DFT results

formula & symmetry & case & functional & remark & result \\
\hline
orthorhombic Hf3TiFe2 & Amm2 & on the lattice of Hf3TiRu2 & DFT-r2SCAN & - & theoretical band gap 0.00 eV \\
orthorhombic AgHgSI & Pmma & +2.4% biaxial strain in the (001) plane, other dimensions held & LMBJ & - & mean electron mass 0.38 m_e \\
Li4Hf2Se5S & Pm & - & PET-OMat-S (machine-learned potential) & - & shear modulus (Hill average) 18.07 GPa; Young's modulus (Hill average) 46.35 GPa; Poisson's ratio (Hill average) 0.283; longitudinal speed of sound in a polycrystal 3.302 km/s; transverse speed of sound in a polycrystal 1.817 km/s; elastic Debye temperature 220.2 K \\
monoclinic Mn2GeBr6 & C2/m & - & MVS & - & hole mass (harmonic mean over directions) 1.151 m_e; largest spin moment on one atom 4.534 μB \\
tetragonal PtTi4Al5 & P4/m & +1.2% uniaxial strain along [001] & DFT-HSE06 & - & theoretical band gap 0.00 eV \\
monoclinic Sn2TeSe6 & C2/m & - & SOGGA & doubtful: the gap is so narrow that the bands may be crossed or inverted & theoretical band gap 0.14 eV \\
tetragonal YAg2In2 & I4/mmm & - & PET-MAD-S 1.6 (machine-learned potential) & without LO-TO splitting & top optical phonon 211 cm-1 \\
tetragonal Na2BaSiSe4 & I-42m & - & WC & doubtful & mean electron mass 0.22 m_e \\